Calculated properties

InGa3PSbAs2 in Pmm2, orthorhombic by PBEsol => ΔEf -0.24 eV atom⁻¹
HfGeO4 in I41/amd by B1WC => computed smallest valence-to-conduction band gap at the same k-point 5.922 eV
ScZrRuFe in F-43m, cubic, (001) plane strained biaxially by -1.5% by r²SCAN => crystal density 7.735 g/cm3, average nearest-neighbor distance 2.734 angstrom, shortest Sc–X distance (X in the first shell) 2.734 angstrom, maximum first-shell Sc–neighbour separation r_max 2.734 angstrom, lattice strain perpendicular to the (001) planes 0.893 %
CoPt4Ni in P4/mmm, +2.25% uniaxial strain along [100] by MACE-MPA-0 (machine-learned potential) => wavenumber of the lowest-lying optical phonon at the Brillouin zone centre (negative if imaginary) 64.21 cm^-1
CsRbLi4F6 in Cmmm, orthorhombic by PET-MAD-S 1.6 (machine-learned potential) (remark: without LO-TO splitting) => highest Γ-point phonon frequency 446 cm^-1
VAlC2 in P3m1, trigonal by PBEsol+SOC => mean density of states in a window of roughly ±0.2 eV centred on EF 0.332 states/eV per atom
Sc2InGaN4 in Cmmm by RPA@r2SCAN => ΔEf -0.99 eV atom⁻¹
Cs2PtSTe in Imm2, orthorhombic by HSE06 => length of lattice vector a 3.864 angstrom, cell length b 11.04 angstrom, c 7.997 angstrom, crystal density 6.044 g/cm3, average nearest-neighbor distance 2.909 angstrom, average distance d_avg from Te to the 2 nearest atoms 2.613 angstrom
NaIrSe2 in R-3m by PBEsol on HSE06 bands + spin-orbit coupling => isotropic average of the electron mobility at T = 300 K 198.6 cm²/(V s), 300 K electron mobility parallel to the basal plane 231.8 cm²/(V s), electron mobility μe in the c direction at 300 K 132.0 cm²/(V s), direction-averaged hole drift mobility at 300 K 15.02 cm²/(V s), hole drift mobility μp (⊥ c, T = 300 K) 19.17 cm²/(V s), hole mobility along the c axis at 300 K 6.716 cm²/(V s)
Sn4SiGe3 in Pmm2, orthorhombic by LDA (remark: doubtful: it includes the strain energy of another functional's geometry) => ΔEf 0.09 eV atom⁻¹
Ba2SnF6 in Immm by r2SCAN+rVV10 => mean atomic volume 18.4 Å³/atom
Cs2KInBr4 in P2/m, at 4.5 GPa by r²SCAN => length of lattice vector a 8.197 angstrom, cell length b 4.247 angstrom, c 8.215 angstrom, crystal density 4.451 g/cm3, average nearest-neighbor distance 3.193 angstrom, shortest Br–X distance (X in the first shell) 3.119 angstrom
FeCuAl in P4/nmm, tetragonal by SevenNet-0 (machine-learned potential) (remark: without LO-TO splitting) => highest Γ-point phonon frequency 334 cm^-1
CaCoPH in R-3m by HSE06 => mean atomic volume 14.3 Å³/atom
NiPt in R-3m, +2.25% biaxial strain in the (10-10) plane by CHGNet 0.3.0 (machine-learned potential) (remark: without LO-TO splitting) => highest Γ-point phonon frequency 179 cm^-1
Cu3Au-type NbIr3, (001) plane strained biaxially by +0.75% by AM05 => computed band-gap energy 0.00 eV
Bi3PS2 in Immm, orthorhombic by MS1 => mean density of states in a window of roughly ±0.2 eV centred on EF 0.437 states/eV per atom
Cu3As2O8 in P-1, triclinic by r2SCAN+rVV10 (remark: not the ground state) => magnetization M 0.23 μ_B/atom
InAl3AsSb3 in Cm, at 3 GPa by QSGW => computed band-gap energy 1.37 eV
Zr2PdAl3 in R-3m, rhombohedral, +3% strain along [1-100], no Poisson relaxation by PBEsol (remark: without LO-TO splitting) => highest Γ-point phonon frequency 429 cm^-1
In2BP3 in I-4m2, tetragonal by PET-OMAD-S (machine-learned potential) => wavenumber of the lowest-lying optical phonon at the Brillouin zone centre (negative if imaginary) 53.56 cm^-1, average κL at 300 K 13.42 W/mK, κL perpendicular to c at 300 K 15.38 W/mK, mean κ_lat of the monoisotopic crystal at T = 300 K 13.51 W/mK
Ta2Ni4Al3Ge3 in I4/mmm, tetragonal by r²SCAN => length of lattice vector a 4.025 angstrom, c 19.82 angstrom, crystal density 9.261 g/cm3, average nearest-neighbor distance 2.545 angstrom
MgTaN2 in I41/amd, tetragonal by LDA (VWN) => mean density of states in a window of roughly ±0.2 eV centred on EF 0.217 states/eV per atom
YAlSn in P-6m2, hexagonal, same cell size and shape as LaAlSn by LDA => mean density of states in a window of roughly ±0.2 eV centred on EF 0.300 states/eV per atom, Fermi velocity averaged over the Fermi surface 4.264 10⁵ m/s